orthorhombic stannic oxide in Pnma, orthorhombic / HSE06 / calculated minimum direct band gap 3.37 eV / density 6.31 g/cm^3 [experiment: SnO2 (P42/mnm): density = 7 g/cm³ (288 to 298 K); SnO2 (rutile, P42/mnm): band gap = 3.62 eV (298 K)]
rhombohedral GeSiAsP in R3m, rhombohedral / r²SCAN+rVV10 / calculated minimum direct band gap 1.45 eV
monoclinic AlSe2O5F in P2/c, monoclinic / HSE06 / calculated minimum direct band gap 5.96 eV / calculated band gap including spin-orbit coupling 5.91 eV
trigonal MgGa(CN2)N in P3m1, trigonal / r²SCANh / calculated minimum direct band gap 3.95 eV / calculated band gap including spin-orbit coupling 3.87 eV / density 3.44 g/cm^3 / formation energy with respect to competing phases 204 meV per atom
tetragonal YNbCo2Sb2 in P-4m2, tetragonal / HSE06 / calculated minimum direct band gap 1.77 eV
half-Heusler NbRuSb / r2SCAN / calculated minimum direct band gap 1.76 eV
tetragonal zinc metaborate in I-4, tetragonal / HSE06 / calculated minimum direct band gap 7.32 eV / density 4.32 g/cm^3 / formation energy with respect to competing phases 50 meV per atom [experiment: ZnB2O4 (phase not stated): density = 4.2 g/cm³ (single crystal)]
Hg2CdZnS4 in I-42m / HSE06 / calculated minimum direct band gap 1.40 eV
monoclinic CuCdPtO4 in P2/m, monoclinic / HSE06 / calculated minimum direct band gap 1.62 eV
rhombohedral Ge2SbTe2 in R3m, rhombohedral / HSE06 / calculated minimum direct band gap 0.60 eV
rhombohedral Ag6Cd3Sb4Se9S3 in R3, rhombohedral / HSE06 / calculated minimum direct band gap 1.59 eV / calculated band gap including spin-orbit coupling 1.22 eV
trigonal Tl4MgNb2O8 in P-31m, trigonal / HSE06 / calculated minimum direct band gap 3.24 eV / calculated band gap including spin-orbit coupling 3.08 eV / density 6.01 g/cm^3 / formation energy with respect to competing phases 35 meV per atom
monoclinic CaAl2TiN4 in Pc, monoclinic / HSE06 / calculated minimum direct band gap 3.35 eV / density 3.35 g/cm^3
CdI2-type magnesium iodide / HSE06 / calculated minimum direct band gap 4.74 eV
quaternary Heusler TiFeCoAl / HSE06 / calculated minimum direct band gap 1.45 eV
tetragonal CoMnSe2 in I-42d, tetragonal / HSEsol / calculated minimum direct band gap 2.56 eV / calculated band gap including spin-orbit coupling 2.25 eV / density 4.87 g/cm^3 / formation energy with respect to competing phases 18 meV per atom